Simulation summary

r2SCAN predicts that Li2In2SiS6 (Cc) has an enthalpy of formation of -1.04 eV atom⁻¹.

AMSET without the carriers' screening of phonons (r2SCAN's bands fitted to HSE06's, with spin-orbit coupling) gives SiTe2 (silicon ditelluride) (C2/c) a Fröhlich scattering fraction for holes in the impurity-free crystal at 600 K of 91 %, a p-type power factor anisotropy at 600 K (AMSET, best-axis peak over worst-axis value at the same doping) of 1.5, a (S²σ)_max for hole doping along the highest-PF axis (AMSET, T = 600 K) of 8.3 μW/(cm K²), a hole conductivity σp from AMSET (10¹⁹ holes/cm³, 600 K) of 56 S/cm and a μp from AMSET at 600 K and 10¹⁹ holes/cm³ of 35 cm²/(V s).

In experiments on Ti2O3 (R-3c), the cohesive energy is 6.641 eV per atom (heats of formation). In experiments on Ti2O3 (hexagonal, R-3c), the density is 4.6 g/cm³ (theoretical density). r2SCAN predicts that Th2S3-type titanium(III) oxide has a theoretical density of 5.31 g/cm3, a ΔE vs. competing phases of -19 meV/atom and a cohesive energy per atom of 6.73 eV atom⁻¹.

r2SCANh gives Tb3AuO6 (P-1) (remark: 4f moments left out) a net spin moment of 0.00 Bohr magnetons per atom.

r2SCAN+U predicts that Ba2U2O7 (Imma) has a theoretical density of 7.50 g/cm3 and a ΔE vs. competing phases of -84 meV/atom.

ensemble Monte Carlo (on r2SCAN's valleys corrected by HSE06) gives iridarsenite (iridium diarsenide) (P21/c) (remark: still rising where the simulation ends) a peak drift velocity vp of electrons of 0.32 10⁷ cm/s.

r2SCAN predicts that the Sr4ZrN4(110) surface (P-1) has a surface energy σ of 0.93 J/m2.

r2SCAN predicts that Tb2PdSb4 (P-4m2) has a theoretical density of 8.29 g/cm3, a ΔE vs. competing phases of 63 meV/atom and a density of states at the Fermi level of 0.42 per eV per atom.

In the lab, InS (Pnnm) shows a density of 5.18 g/cm³. r2SCAN+rVV10 gives orthorhombic indium monosulfide (Pnnm) a theoretical density of 5.14 g/cm3, a ΔE vs. competing phases of -35 meV/atom and a cohesive energy per atom of 3.55 eV atom⁻¹.

HSE06 predicts that Cu2TiSe3 (C2/m) has a mean atomic volume of 19.7 Å³ per atom.

r2SCAN gives ZrTe4 (I41/amd) an enthalpy of formation of -0.46 eV atom⁻¹.

Boltzmann equation in r2SCAN+U gives infinite-layer SrFeO2 (remark: without scattering by spins) a r2SCAN+U Boltzmann-transport phonon thermal conductivity anisotropy factor (highest/lowest direction) at room temperature of 1.78, a minimum over directions of the lattice thermal conductivity κl at room temperature from Boltzmann transport using r2SCAN with a Hubbard U correction of 4.82 W/mK and an average lattice thermal conductivity at room temperature (r2SCAN+U) of 7.32 W/mK.

r2SCAN gives Rb3MnO3 (P21/c) a G of 17 GPa and an E of 44 GPa.

the Boltzmann equation for a metal (on r2SCAN's electron-phonon coupling, with PBEsol's spin-orbit correction) gives Hf3InC2 (P63/mmc) an electron λ_mfp (300 K, r2SCAN, any SOC correction applied) of 12.8 nm, a phonon-limited electrical resistivity at room temperature (r2SCAN, including any spin-orbit correction) of 18.72 μΩ·cm, a r2SCAN square-wire resistivity ρ (w = 8 nm, T = 300 K, any SOC correction included) of 26.2 μΩ·cm, a Drude relaxation time at room temperature of 20.4 fs, a r2SCAN electrical resistivity anisotropy ratio (max/min, including any SOC correction) of 7.18 and an electrical resistivity due to phonon scattering at room temperature in the direction of highest conductivity (r²SCAN plus any spin-orbit coupling correction) of 13.35 μΩ·cm.

r2SCAN predicts that ScHfSbO6 (P312) has a net spin moment of 0.00 Bohr magnetons per atom.

r2SCAN predicts that the CaZn3O4(010) surface (Cm) has an ionisation energy of 4.94 eV.

r2SCAN0 predicts that LuAG (LuAG) has a net spin moment of 0.00 Bohr magnetons per atom.

r2SCAN gives Cs2Li2SiO4 (P-1) a mean atomic volume of 16.0 Å³ per atom.

Eliashberg theory (on r2SCAN's linear response, with PBEsol's spin-orbit correction) gives SrSn3 (R-3m) a coherence length ξ of the defect-free superconductor from r2SCAN, with any correction for spin-orbit interaction of 160 nm, a r2SCAN λ⟨ω²⟩ with spin-orbit correction where applied of 60 meV² and a logarithmic average phonon frequency ω_log in r2SCAN, including any spin-orbit correction of 7.5 meV.

r2SCAN gives MgZrO3 (magnesium zirconate) (R3c) an aa component of the lattice thermal conductivity tensor at 600 K (BTE with r2SCAN force constants) of 4.94 W/mK, a b-axis lattice thermal conductivity at 600 K from the Boltzmann transport equation with r2SCAN of 4.94 W/mK, a c-axis lattice thermal conductivity at 600 K from the Boltzmann transport equation with r2SCAN of 5.23 W/mK, a phonon mean free path at 50% cumulative lattice thermal conductivity at 600 K (BTE, r2SCAN) of 20.5 nm, an isotopically pure average lattice thermal conductivity at 600 K (r2SCAN, BTE) of 5.06 W/mK and a fractional four-phonon contribution to the inverse lifetime of heat-carrying phonons at 600 K from Boltzmann transport theory at the r2SCAN level of 7.2 %.

r2SCAN+rVV10 predicts that Nb5Mo (P4/mmm) has an enthalpy of formation of -0.04 eV atom⁻¹.

r2SCAN gives BaPtZn3 (Imma) a B0 of 63 GPa.

r2SCAN+rVV10 gives Mg2HfN2 (P-3m1) a B0 of 126 GPa.

Boltzmann equation in r2SCAN, with Ge's mass set to 118.7 predicts that Ca3Ge2O7 (Cmc21) (temperature: 300, grain: 20, mass of: Ge, mass: 118.7) has a share of κ_lat due to interband phonon tunnelling at room temperature (r2SCAN, Boltzmann equation, mass substitution on one element) of 17.51 %, a Γ_4ph/Γ_total of heat-carrying phonons at room temperature (r2SCAN, BTE, mass of one element changed) of 6.8 %, a mean free path Λ50 at which the normalized cumulative κ_lat reaches 0.5 (r²SCAN BTE, one element's mass modified, T = 300 K) of 36.2 nm, a r2SCAN phonon thermal conductivity in the a direction at room temperature from Boltzmann transport theory with one element's mass artificially altered of 4.35 W/mK, a κl,b (300 K, BTE, r2SCAN, mass substitution on one element) of 5.05 W/mK and a lattice thermal conductivity along the c axis at room temperature (BTE, r2SCAN, one element's mass modified) of 5.34 W/mK.